Simulation summary

Within DFT (r2SCAN), trigonal Ni2Fe7 (space group P-3m1) is found to have a reflectance trough wavelength of 400 nm and a reflectivity at the dip wavelength of 51 %.